Simulation summary

When the product complex of the gas-phase ligand exchange NbBr5 + AlH3 → NbHBr4 + AlH2Br (singlet) is calculated with ωB97X-D3(BJ), the Br-Al Mayer bond order (additional bond between the two reactants) is 0.70 and the total Hirshfeld charge on the first reactant's atoms is 0.01 e.